First-principles data

| Formula | Space group | experimental value | Method | E_form [eV/atom] |
|---|---|---|---|---|
| BiSrSbO6 | P312, trigonal | - | r²SCAN | -1.78 |
| Ca2SiO4 | Imma, orthorhombic | Ca2SiO4 (phase not stated): formation enthalpy = -538 kcal/mol (298 K) | r2SCAN+rVV10 | -3.24 |
| Sc16Ge15MoO56 | C2/m | - | r²SCAN | -2.76 |
| FeCo intermetallic | Fd-3m, cubic | - | r²SCAN | -0.10 |